- Ti3InN(100) [Pm-3m]/C(100) [Fd-3m] interface: r2SCAN+rVV10 with HSE06 band edges (remark: this method failed a lab check: a barrier's change between two metals on one substrate) electron barrier height 4.04 eV, hole barrier height 1.26 eV